Computed values

Calculations on an unsupported 6-cation-layer Hf0.5Zr0.5O2 (010) slab cleaved from the monoclinic P21/c phase (Hf/Zr alternating plane by plane, after adsorption of 1 HCl per side per 27 Å² cell) with r²SCAN+rVV10 (remark: not checked against measurements; sensitive to the arrangement of H) yield an average cation–OH bond length for OH coordinated to 2 cations on the lower-vacuum-level face of 2.13 Å and a mean q_Bader of OH bound to 2 cations (face with lower E_vac) of -0.67 e.